LiWN<sub>2</sub>H<sub>3</sub> (space group P-6m2, no. 187) by HSE -> theoretical band gap E<sub>g</sub> 2.39 eV
Rh<sub>6</sub>Bi<sub>2</sub>As<sub>3</sub> (space group P-6m2, no. 187) by GGA-PBE -> theoretical band gap E<sub>g</sub> 0.00 eV
SrAs (space group P63/mmc) by r²SCAN -> theoretical band gap E<sub>g</sub> 0.27 eV
TeICl (space group P2<sub>1</sub>/m, no. 11) by optB86b-vdW -> theoretical band gap E<sub>g</sub> 0.61 eV
CsKSnF<sub>4</sub> (space group Pnma, no. 62) by HSE -> theoretical band gap E<sub>g</sub> 2.50 eV
Mg<sub>3</sub>B<sub>2</sub>C<sub>4</sub>N<sub>4</sub> (space group C2/m, no. 12) by r²SCAN+rVV10 -> theoretical band gap E<sub>g</sub> 0.63 eV
ordered BaMg<sub>0.5</sub>Cd<sub>0.5</sub>Te<sub>2</sub> (space group Pmc2<sub>1</sub>, no. 26) by DD-RSH-CAM with spin-orbit coupling -> theoretical band gap E<sub>g</sub> 2.29 eV
Li<sub>3</sub>SrAlTe<sub>4</sub> (space group P-43m, no. 215) by HSE -> theoretical band gap E<sub>g</sub> 2.78 eV
Cl6PtRb2 (space group Fm-3m) by G0W0 with spin-orbit coupling -> theoretical band gap E<sub>g</sub> 4.14 eV
SbTeI (antimony telluride iodide) (space group P3m1, no. 156) by HSE -> theoretical band gap E<sub>g</sub> 1.23 eV; vs experimental value: SbTeI (phase not stated): optical gap 1.25 eV (along c, E parallel to c)
MgIn<sub>2</sub>Se<sub>4</sub> (magnesium indium selenide) (space group R-3m, no. 166) by HSE -> theoretical band gap E<sub>g</sub> 1.29 eV
LiP2SbSe6 (space group P21) by G0W0 with spin-orbit coupling -> theoretical band gap E<sub>g</sub> 2.16 eV
ordered CuAlSe<sub>1.5</sub>S<sub>0.5</sub> (space group C2, no. 5) by HSE -> theoretical band gap E<sub>g</sub> 2.47 eV
KRh<sub>2</sub>As<sub>2</sub> (space group I4/mmm, no. 139) by r²SCAN -> theoretical band gap E<sub>g</sub> 0.00 eV
CdSb (space group Pbca) by HSE -> theoretical band gap E<sub>g</sub> 0.53 eV; vs experimental value: band gap 0.46 eV (298 K)
Ba<sub>2</sub>ZnAlGe<sub>2</sub> (space group P-6m2, no. 187) by GGA-PBE -> theoretical band gap E<sub>g</sub> 0.00 eV
TlScGa<sub>2</sub>O<sub>6</sub> (space group Cm, no. 8) by HSE -> theoretical band gap E<sub>g</sub> 3.07 eV
NaNO2 (space group Imm2) by HSE -> theoretical band gap E<sub>g</sub> 4.40 eV; vs experimental value: optical gap 3.14 eV (293 K)
LaP3O9 (space group C2/m) by r²SCAN -> theoretical band gap E<sub>g</sub> 5.58 eV
ScSiO<sub>2</sub>(PO<sub>4</sub>) (space group P1, no. 1) by PBE0 -> theoretical band gap E<sub>g</sub> 7.68 eV
Cs2RhTlH6 (space group Fm-3m) by G0W0 with spin-orbit coupling -> theoretical band gap E<sub>g</sub> 2.46 eV
brannerite-type thorium titanate, start: r²SCAN by GW (G0W0@r²SCAN) -> theoretical band gap E<sub>g</sub> 4.94 eV
Cs3MgIBr4 (space group I4/mcm) by r²SCAN -> theoretical band gap E<sub>g</sub> 4.30 eV
K<sub>2</sub>Pd<sub>3</sub>Te<sub>4</sub> (space group R-3m, no. 166) by HSE -> theoretical band gap E<sub>g</sub> 0.80 eV